Computed values

Compound  Functional  Hole eff. mass (directional harmonic avg.) [m_e]
β-Si3N4  DFT-LDA  0.980